formula; symmetry; method; remark; formation energy [eV/atom]
AlPtFeMn; F-43m, No. 216; DFT (LDA); -; -0.4
GaCs2F5; P4/mmm, No. 123; PBEsol+D3(BJ); -; -2.8
CdLi2F6; Fm-3m, No. 225; PET-MAD-S 1.6 (machine-learned potential); -; -1.8
MoTa2ZrB4; Pmm2, No. 25; PET-MAD-S 1.6 (machine-learned potential); -; -0.8
PtRhY; Imma, No. 74; optB88-vdW; -; -1.0
NbTaNa2O6; Imm2, No. 44; DFT (LDA); doubtful: it includes the strain energy of another functional's geometry; -2.9
PdGeS2Se; C2/m, No. 12; r2SCAN+rVV10; -; -0.4
barium metatantalate; C2/m, No. 12; DFT-r2SCAN; -; -3.2
CuHfSrAs2; I-4m2, No. 119; DFT-r2SCAN; -; -0.9
CaAgCu; P4/nmm; AM05; doubtful: it includes the strain energy of another functional's geometry; -0.1
CuLaZn2; F-43m, No. 216; DFT (LDA); -; -0.2
SnAu4Mg3; Im-3m, No. 229; DFT-r2SCAN; -; -0.4